Computed values

We ran r2SCAN on FeAl$_{2}$S$_{4}$ (iron thioaluminate) (space group No. 82) and found that its electron band mass is 7.30 mₑ.